Computed values

We ran HSE06 on the (100) surface of NaIBr3 (space group P-1) (11.1 Å film) (remark: doubtful: it includes the strain energy of another functional's geometry) and found that its specific surface energy is 0.08 J/m^2.
We ran r2SCAN on the (11-20) face of Mg3Pd (space group P63/mmc, hexagonal) (9.2 Å thick film) and found that its specific surface energy is 0.94 J/m^2.
We ran PBEsol on the (010) face of Mg3LaY2Ir3 (space group Amm2, orthorhombic) (12.5 Å thick film) and found that its specific surface energy is 1.35 J/m^2.
When the (101) face of ScMo2Al4 (space group I4/mmm, tetragonal) (8.2 Å thick film) is calculated with SG4 (remark: doubtful: it includes the strain energy of another functional's geometry), the specific surface energy is 2.04 J/m^2.
When the (11-20) face of Hf4AuSnN2 (space group P-6m2, hexagonal) (8.1 Å thick film) is calculated with HSE06 (remark: doubtful: it includes the strain energy of another functional's geometry), the specific surface energy is 1.75 J/m^2.
When the (110) face of Y2NiZn (space group Fm-3m, cubic) (9.7 Å thick film) is calculated with PBEsol, the specific surface energy is 1.11 J/m^2.
When the (11-20) face of Ag3Cu (space group P-6m2, hexagonal) (8.4 Å thick film) is calculated with r2SCAN+D4, the specific surface energy is 1.27 J/m^2.
When the (010) face of Y6BSe3S2 (space group C2/m, monoclinic) (5.9 Å thick film) is calculated with r2SCAN, the specific surface energy is 1.00 J/m^2.
When the (0001) face of Mg3YZn3 (space group P63/m, hexagonal) (9.1 Å thick film) is calculated with r2SCAN-L (remark: doubtful: it includes the strain energy of another functional's geometry), the specific surface energy is 0.88 J/m^2.
We ran LDA on the (010) face of LaY3S6 (space group P21/m, monoclinic) (7.9 Å thick film) (remark: doubtful: it includes the strain energy of another functional's geometry) and found that its specific surface energy is 0.94 J/m^2.
When the (100) surface of CaCoNiGe2 (space group I-4m2) (4.0 Å film) is calculated with optB88-vdW (remark: doubtful: it includes the strain energy of another functional's geometry), the specific surface energy is 1.47 J/m^2.
When the (110) face of KAuC2 (space group P4/mmm, tetragonal) (12.0 Å thick film) is calculated with PET-OMAD-S (machine-learned potential), the specific surface energy is 0.13 J/m^2.
When the (100) surface of Pb5S2Se3 (space group Immm) (8.5 Å film) is calculated with LDA (remark: doubtful: it includes the strain energy of another functional's geometry), the specific surface energy is 0.51 J/m^2.
We ran r2SCAN+rVV10+SOC on the (11-20) face of InAl3As3Sb (space group P3m1, trigonal) (8.3 Å thick film) (remark: doubtful: it includes the strain energy of another functional's geometry) and found that its specific surface energy is 0.69 J/m^2.
When the (010) surface of SrMg2O3 (space group Immm) (8.3 Å film) is calculated with PBEsol, the specific surface energy is 1.00 J/m^2.
We ran optB88-vdW on the (111) face of Hf6Zr2N (space group Fm-3m, cubic) (20.6 Å thick film) (remark: doubtful: it includes the strain energy of another functional's geometry) and found that its specific surface energy is 1.95 J/m^2.